CHF3 on clean Mo(110), coverage 0.89 per nm², intact; r2SCAN+rVV10; length of the shortest adsorbate-to-surface F-Mo bond: 2.67 angstrom; largest C-F bond length change, adsorbed minus free molecule: 0.027 angstrom; largest C-H bond length change, adsorbed minus free molecule: 0.001 angstrom